Computed values

Rh2IrPt (P4/mmm) by r²SCAN => calculated band-gap energy 0.0 eV
Rh2(SO4)3 (dirhodium trisulfate) (#148) by HSE => calculated band-gap energy 3.6 eV
AcO8PaSi2 (#119) by HSE => calculated band-gap energy 4.3 eV
Sr3RuN3 (P63/m) by HSE => calculated band-gap energy 0.0 eV
CrF8Pb2Sr (#2) by HSE => calculated band-gap energy 3.8 eV
Cs3Dy2PmTe6 (#12) by HSE (remark: 4f levels left out) => calculated band-gap energy 1.9 eV
Y3Pd2AgIn3 (P-62m) by r²SCAN => calculated band-gap energy 0.0 eV
IPb2S4U (#12) by HSE => calculated band-gap energy 1.6 eV
C8H12Cl4N4S2Zn (#2) by HSE => calculated band-gap energy 4.1 eV
B2EuGeO6 (#148) by HSE => calculated band-gap energy 2.4 eV
CeNpSe2S (Cmcm) by r2SCAN+rVV10 => calculated band-gap energy 0.0 eV
CHfSnZr (#186) by HSE => calculated band-gap energy 0.0 eV